transition-state theory on rev-vdW-DF2//r²SCAN+rVV10 gives tetrakis(dimethylamido)hafnium adsorbed on a full inhibitor layer of isopropanol (bound by iPrOH + OH* → C3H7O* + H2O; 5.0 per nm²), less one molecule per cell, on amorphous HfO₂ with 6.7 OH/nm² (1.19 nm² supercell, gas pressure 10 Pa) (remark: not checked against measurements; one patch of a glass that a learned potential made; with estimated vibrations) a log10 of the equilibrium fractional coverage by the intact molecule, ignoring reactions (250 °C) of -10.1. transition-state theory on rev-vdW-DF2//r²SCAN+rVV10 gives tricarbonyl(trimethylenemethane)ruthenium adsorbed on a full inhibitor layer of butanoic acid (bound by nPrCOOH → C4H7O2* + ½ H2; 5.6 per nm²) on clean TiN(100) (1.78 nm² supercell, gas pressure 10 Pa) (remark: not checked against measurements; its electronic state is in doubt; with estimated vibrations) a log10 of the equilibrium fractional coverage by the intact molecule, ignoring reactions (250 °C) of -10.9. transition-state theory on rev-vdW-DF2//r²SCAN+rVV10 predicts that dicarbonyl(cyclopentadienyl)cobalt adsorbed on a full inhibitor layer of acetic acid (bound by AcOH → C2H3O2* + ½ H2; 6.7 per nm²) on bare Cu(111) surface (1.48 nm² supercell, gas pressure 10 Pa) (remark: not checked against measurements; with estimated vibrations) has a log10 of the equilibrium fractional coverage by the intact molecule, ignoring reactions (250 °C) of -10.4. transition-state theory on r²SCAN+rVV10 gives dimethylbis(methylcyclopentadienyl)hafnium adsorbed on a full inhibitor layer of butanethiol (bound by BuSH → C4H9S* + ½ H2; 6.1 per nm²) on bare W(110) surface (1.48 nm² supercell, gas pressure 10 Pa) (remark: not checked against measurements; with estimated vibrations) a log10 of the equilibrium fractional coverage by the intact molecule, ignoring reactions (250 °C) of -10.4.